Calculated properties

Formula  Case  Theory  Remark  Result
GaSb (F-43m) at 6.25% Cd occupancy of the Ga site (1.1×10²¹ Cd atoms per cm³)  ordered neutral dopants, r2SCAN+rVV10 lattice parameters of the pristine host, spin-orbit coupling neglected  TASK on r2SCAN geometries  not checked against measurements  energy of the conduction valley at L relative to the band edge (undoped host) 0.225 eV; change on doping in the energy of the conduction valley at L relative to the band edge -0.022 eV; energy of the conduction valley at 0.81 of the way from Γ to X relative to the band edge (undoped host) 0.683 eV; change on doping in the energy of the conduction valley at 0.81 of the way from Γ to X relative to the band edge -0.032 eV
beryllium-doped AlSb (F-43m) with a dopant concentration of 5.4×10²⁰ atoms/cm³ (3.12% of the aluminum replaced)  ordered neutral dopants, r2SCAN+rVV10 lattice parameters of the pristine host, spin-orbit coupling neglected  HSE06 on r2SCAN geometries  not checked against measurements  energy of the conduction valley at L relative to the band edge (undoped host) 0.191 eV; change on doping in the energy of the conduction valley at L relative to the band edge -0.004 eV; energy of the conduction valley at Γ relative to the band edge (undoped host) 0.527 eV; change on doping in the energy of the conduction valley at Γ relative to the band edge -0.007 eV